According to r2SCAN meta-GGA, interstitial H near the interface of pseudomorphic Si on Si0.75Ge0.25(001) (in Si0.75Ge0.25, 4.1 Å from interface 1, bonds to 2 Si in charge state +1, to 1 Si in charge state -1) (remark: one site in one model; shallow levels aren't counted) has a stable defect charge at EF − EV = 0, with EV that of Si0.75Ge0.25 of 1 e and a charge state with the lowest formation energy for EF at the CBM of Si0.75Ge0.25 of -1 e.